Computed values

rev-vdW-DF2 gives an ordered monolayer of the thiol C6HF5S (R-SH → RS* + ½ H2, R = pentafluorophenyl) on bare (111)-oriented copper surface (2.6 molecules per nm², 1 per cell) (remark: this kind of calculation missed its lab check; without the metal adatoms that real thiolates bind; such tilts were far too large) a chain tilt angle from the surface normal of 51 °.
rev-vdW-DF2 gives an ordered monolayer of the amine C8H19N (R-NH2 → RNH2*, R = octyl) on (-111) face of bare monoclinic HfO2 (2.29 molecules per nm², 1 per cell) (remark: this kind of calculation missed its lab check; such tilts were far too large) a chain tilt angle from the surface normal of 70 °.
rev-vdW-DF2 predicts that an ordered monolayer of the sulfonic acid C12H26O3S (R-SO3H → RSO3* + ½ H2, R = dodecyl) on bare (110)-oriented tungsten surface (3.54 molecules per nm², 1 per cell) (remark: this kind of calculation missed its lab check; such tilts were far too large) has a chain tilt angle from the surface normal of 52 °.
rev-vdW-DF2 gives an ordered monolayer of the thiol C11H24S (R-SH → RS* + H*, R = undecyl, H* on a surface anion) on (001) face of bare monoclinic WO3 (1.84 molecules per nm², 1 per cell) (remark: this kind of calculation missed its lab check; such tilts were far too large; protons moved, so the layer isn't quite the equation's product) a chain tilt angle from the surface normal of 70 °.
rev-vdW-DF2 predicts that an ordered monolayer of the phosphonic acid C10H6F17O3P (R-PO(OH)2 → RPO3* + H2, R = 1H,1H,2H,2H-perfluorodecyl) on bare (0001)-oriented ruthenium surface (2.27 molecules per nm², 1 per cell) (remark: this kind of calculation missed its lab check; such tilts were far too large) has a chain tilt angle from the surface normal of 56 °.
rev-vdW-DF2 gives an ordered monolayer of the phosphonic acid C6H7O3P (R-PO(OH)2 → RPO3H* + ½ H2, R = phenyl) on bare TiN(100) (3.74 molecules per nm², 1 per cell) (remark: this kind of calculation missed its lab check; such tilts were far too large) a chain tilt angle from the surface normal of 36 °.
rev-vdW-DF2 gives an ordered monolayer of the thiol C11H24OS (R-SH → RS* + H*, R = 11-hydroxyundecyl, H* on a surface anion) on adsorbate-free anatase TiO2(101) (2.58 molecules per nm², 1 per cell) (remark: this kind of calculation missed its lab check; such tilts were far too large; protons moved, so the layer isn't quite the equation's product) a chain tilt angle from the surface normal of 63 °.
rev-vdW-DF2 predicts that an ordered monolayer of the silanetriol C18H40O3Si (O-H* + R-Si(OH)3 → O-Si(OH)2R* + H2O, R = octadecyl) on hydroxylated α-Al2O3(0001) (15.3 bridging OH/nm²) (5.11 molecules per nm², 1 per cell) (remark: this kind of calculation missed its lab check; such tilts were far too large; the silanes aren't cross-linked) has a chain tilt angle from the surface normal of 29 °.
rev-vdW-DF2 predicts that an ordered monolayer of the carboxylic acid C5H10O2 (R-COOH → RCOO* + ½ H2, R = butyl) on bare (0001)-oriented cobalt surface (3.81 molecules per nm², 1 per cell) (remark: this kind of calculation missed its lab check; such tilts were far too large) has a chain tilt angle from the surface normal of 56 °.
rev-vdW-DF2 predicts that an ordered monolayer of the thiol C4H10S (R-SH → RS* + ½ H2, R = butyl) on bare (111)-oriented rhodium surface (5.36 molecules per nm², 1 per cell) (remark: this kind of calculation missed its lab check; such tilts were far too large) has a chain tilt angle from the surface normal of 2 °.
rev-vdW-DF2 gives an ordered monolayer of the thiol C8H18S (R-SH → RS* + H*, R = octyl, H* on a surface anion) on bare GaN(10-10) surface (3.04 molecules per nm², 1 per cell) (remark: this kind of calculation missed its lab check; such tilts were far too large) a chain tilt angle from the surface normal of 59 °.
rev-vdW-DF2 gives an ordered monolayer of the carboxylic acid C11H5F17O2 (R-COOH → RCOO* + ½ H2, R = 1H,1H,2H,2H-perfluorodecyl) on bare Mo(110) (2.86 molecules per nm², 1 per cell) (remark: this kind of calculation missed its lab check; such tilts were far too large; a carboxylate has bent over, and binds through its carbon too) a chain tilt angle from the surface normal of 45 °.
rev-vdW-DF2 gives an ordered monolayer of the carboxylic acid C9H18O2 (R-COOH → RCOO* + ½ H2, R = octyl) on bare Au(111) (4.58 molecules per nm², 1 per cell) (remark: this kind of calculation missed its lab check; such tilts were far too large; without the herringbone reconstruction) a chain tilt angle from the surface normal of 37 °.
rev-vdW-DF2 gives an ordered monolayer of the thiol C18H38S (R-SH → RS* + ½ H2, R = octadecyl) on bare Ir(111) (3.93 molecules per nm², 1 per cell) (remark: this kind of calculation missed its lab check; such tilts were far too large) a chain tilt angle from the surface normal of 47 °.
rev-vdW-DF2 gives an ordered monolayer of the phosphonic acid C6H7O3P (R-PO(OH)2 → RPO3H* + H*, R = phenyl, H* on a surface anion) on (-111) face of bare monoclinic ZrO2 (2.25 molecules per nm², 1 per cell) (remark: this kind of calculation missed its lab check; such tilts were far too large; protons moved, so the layer isn't quite the equation's product) a chain tilt angle from the surface normal of 10 °.